## amorphous InGaZnO₄ generated with a cooling rate of 3 K/ps, O atom (bonded to 2 In, 1 Ga and 1 Zn; 3.64 Å from the defect) at an O vacancy holding two H (charge +2; as one H on metal and a hydroxyl; the missing O was bonded to 1 In, 1 Ga and 1 Zn; nearest metals In at 2.0 Å, Ga at 2.0 Å, Zn at 2.5 Å, Zn at 2.9 Å and Ga at 2.9 Å)
HSE06 on r2SCAN geometries results
remark: such values missed their lab check; a learned potential made the glass; the sign means little, as η is near 1
quadrupole coupling C_Q of ¹⁷O: -2.13 MHz

## amorphous In-Ga mixed oxide with a molar In-to-Ga ratio of 1:1, O atom (of a hydroxyl; neighbours Ga at 1.88 Å (which has 4 O), Ga at 1.96 Å (6 O); H at 1.002 Å; 1.0 Å from the defect) at interstitial H (charge -1; as a hydroxyl; nearest metals Ga at 2.4 Å, Ga at 2.4 Å, Ga at 2.6 Å, In at 2.9 Å and In at 3.1 Å)
HSE06 on r2SCAN geometries results
remark: such values missed their lab check; a learned potential made the glass; it may ionize in a larger cell; metals trap two of the electrons, and in HSE06 such forms are almost never as stable as charge +1; includes a lasting rearrangement of the glass
quadrupole coupling C_Q of ¹⁷O: 5.30 MHz
field-gradient asymmetry η: 0.56

## amorphous Ga-Zn oxide (Ga:Zn = 1:2), O atom (neighbours Ga at 1.82 Å (which has 4 O), Ga at 1.89 Å (4 O), Zn at 1.93 Å (4 O); 3.48 Å from the defect) at interstitial H (charge -1; as H on metal; nearest metals Zn at 1.7 Å, Zn at 1.7 Å, Zn at 2.8 Å, Ga at 2.8 Å and Zn at 3.1 Å)
HSE06 on r2SCAN geometries results
remark: such values missed their lab check; a learned potential made the glass; usually not the lowest form at this charge
quadrupole coupling C_Q of ¹⁷O: 6.18 MHz
field-gradient asymmetry η: 0.31

## amorphous In-Zn mixed oxide with a molar In-to-Zn ratio of 1:1, O atom (bonded to 4 In at 2.14 to 2.60 Å), defect-free, quenched sample 1
r2SCAN results
remark: such values missed their lab check; a learned potential made the glass
quadrupole coupling C_Q of ¹⁷O: -2.59 MHz
field-gradient asymmetry η: 0.75

## amorphous In-Ga-Zn oxide (In:Ga:Zn = 4:2:3), O atom (neighbours Zn at 1.88 Å (which has 4 O), Zn at 1.90 Å (4 O), Zn at 1.95 Å (4 O); 2.34 Å from the defect) at interstitial H (charge -1; as H on metal; nearest metals Ga at 1.6 Å, Zn at 2.0 Å, In at 2.7 Å, Zn at 3.0 Å and Zn at 3.3 Å)
LAK on r2SCAN geometries results
remark: such values missed their lab check; a learned potential made the glass; usually not the lowest form at this charge
quadrupole coupling C_Q of ¹⁷O: -3.72 MHz
field-gradient asymmetry η: 0.70

## amorphous In-Ga mixed oxide with a molar In-to-Ga ratio of 1:2, O atom (bonded to 1 In and 2 Ga; 3.22 Å from the defect) (the lower in coupling of 2 such) at an O vacancy holding one H (charge +1; as H on metal; the missing O was bonded to 1 In and 2 Ga; nearest metals Ga at 1.9 Å, Ga at 2.0 Å, In at 2.3 Å, In at 3.3 Å and Ga at 3.5 Å)
HSE06 on r2SCAN geometries results
remark: such values missed their lab check; a learned potential made the glass
quadrupole coupling C_Q of ¹⁷O: -5.53 MHz

## a-In–Ga–Zn–O with cation ratio In:Ga:Zn = 1:1:2, O atom (bonded to 1 In and 2 Ga; 3.29 Å from the defect) at interstitial H (charge +1; as a hydroxyl; nearest metals In at 2.5 Å, Zn at 2.5 Å, Zn at 2.5 Å, Ga at 2.9 Å and In at 3.2 Å)
HSE06 on r2SCAN geometries results
remark: such values missed their lab check; a learned potential made the glass
quadrupole coupling C_Q of ¹⁷O: 5.31 MHz

## amorphous In-Ga-Zn oxide (In:Ga:Zn = 2:1:1), O atom (bonded to 2 In, 1 Ga and 1 Zn at 1.94 to 2.32 Å), defect-free, quenched sample 1
LAK on r2SCAN geometries results
remark: such values missed their lab check; a learned potential made the glass
quadrupole coupling C_Q of ¹⁷O: 2.17 MHz

## a-In–Ga–Zn–O with cation ratio In:Ga:Zn = 1:3:2, O atom (bonded to 1 In, 1 Ga and 1 Zn; 3.51 Å from the defect) at interstitial H (charge +1; as a hydroxyl; nearest metals Ga at 2.5 Å, Ga at 2.6 Å, In at 2.9 Å, In at 3.3 Å and Zn at 3.5 Å)
HSE06 on r2SCAN geometries results
remark: such values missed their lab check; a learned potential made the glass
quadrupole coupling C_Q of ¹⁷O: 4.83 MHz

## a-In–Ga–Zn–O with cation ratio In:Ga:Zn = 1:1:4, O atom (bonded to 4 Zn at 1.92 to 2.06 Å), defect-free, quenched sample 4
HSE06 on r2SCAN geometries results
remark: such values missed their lab check; a learned potential made the glass
quadrupole coupling C_Q of ¹⁷O: -2.22 MHz

## a-In–Ga–Zn–O with cation ratio In:Ga:Zn = 3:1:2, O atom (bonded to 3 In and 1 Ga at 1.94 to 2.29 Å), defect-free, quenched sample 6
r2SCAN with semicore states results
remark: such values missed their lab check; a learned potential made the glass
quadrupole coupling C_Q of ¹⁷O: 2.22 MHz